When a Si atom (bonded to 1 H at 1.50 Å, 1 N at 1.75 Å and 2 Si at 2.33 to 2.35 Å; bonded to the added H; 1.3 Å into the Si from the interface) at a regular Si-Si bond with added H (charge -1; 1.2 Å into the Si from the interface) in a stack of nitrided SiO2 layer on (001)-oriented Si is calculated with r2SCAN ΔSCF on HSE06 geometries (remark: atoms' shifts narrowly missed their lab check; one small model of the interface; atoms move off their sites; the frozen core made Si's shifts 12% too large in test molecules), the Si 2p binding energy minus its mean over interior atoms of the silicon without the defect is 0.40 eV.
When the F_i–As_Si pair in Si (charge 0, atom: Si with 1 F at 1.78 Å, 3 Si at 2.37 Å and 1 As at 2.63 Å, 1.8 Å from the defect) is calculated with PBEsol ΔSCF on r2SCAN geometries (remark: such values missed their lab check; one k-point can split like atoms by about 0.3 eV; the frozen core may make Si's shifts 10 to 20% too large), the E_B(Si 2p) − E_B(Si 2p, perfect crystal) is 0.59 eV.
We ran HSE06 ΔSCF on a Si atom (bonded to 2 O at 1.64 Å and 2 C at 1.88 to 1.91 Å; bonded to the added C; 1.2 Å into the amorphous SiO2 from the interface at the C face (000-1) of 4H-SiC) at interstitial C (charge 0; 2.2 Å into the amorphous SiO2 from the interface at the C face (000-1) of 4H-SiC) in a stack of SiO2 on polar 4H-SiC surfaces (remark: atoms' shifts narrowly missed their lab check; one small model of the interface; atoms move off their sites; the frozen core made Si's shifts 12% too large in test molecules; includes this model's interface dipole) and found that its Si 2p core-level shift (CLS) referenced to the average binding energy inside the 4H-SiC with the defect absent is 1.19 eV.